First-principles data

compound & system & method & remark & result \\
\hline
adsorbate-free RuO$_{2}$(110) & 1.18 nm² cell & rev-vdW-DF2//r2SCAN+rVV10 & - & work function 5.77 eV \\
(10$\bar{1}$0) face of AlN whose topmost Al atoms each carry one NH$_{2}$ and whose topmost N atoms each carry one H & band of the antisymmetric N-H stretch of weakly hydrogen-bonded NH2 bonded to Al (6 modes per cell), 0.9 nm² cell & r2SCAN+rVV10 & not checked against measurements & infrared intensity (per cell, field normal to the surface) 1.8 km/mol \\